DFT results

formula  case  method  remark  electromechanical coupling kt² [%]
wurtzite ZnO with 25% Be on the cation sublattice  (0001) thin film under 0% biaxial strain, one quasirandom Zn36Be12O48 supercell  r2SCAN meta-GGA  not checked against measurements  4.4
wurtzite-structure AlN containing 16.7 at.% calcium and 16.7 at.% hafnium relative to total cations  (0001) thin film under +2% biaxial strain, one quasirandom Al32Ca8Hf8N48 supercell  DFT (PBEsol)  the same calculation in r2SCAN+rVV10 missed its lab check  21.6